Simulation summary

Task: estimate the r2SCAN+rVV10 result for a VN(001)/P4mm-KNbO₃(001)/VN(001) capacitor under short-circuit boundary conditions (17 cation planes thick, ending in KO, rock-salt VN strained to fit the film, started as one domain, polarity named as it started, at the interface that the polarization points toward) (remark: not checked against measurements; the film split into two opposed domains, so its polarization and field are only means).
Answer: areal density of contacts from the film's O to the electrode's V 6.3 per nm², shortest length of contacts from the film's O to the electrode's V 1.69 Å, mean length of contacts from the film's O to the electrode's V 1.69 Å, areal density of contacts from the film's K to the electrode's V 31.7 per nm², shortest length of contacts from the film's K to the electrode's V 3.00 Å and mean length of contacts from the film's K to the electrode's V 3.45 Å